First-principles data

the aqueous conversion of [Cr(NH3)(H2O)5]²⁺ (octahedral, quintet) to [Cr(NH3)(H2O)3]²⁺ (square planar, quintet) (equation balanced using liquid H2O) was studied in LC-ωPBE-D3(BJ)/SMD//B3LYP-D4 with no outer waters (remark: not checked against measurements), where its standard ΔG at 25 °C equals 7.4 kJ mol⁻¹.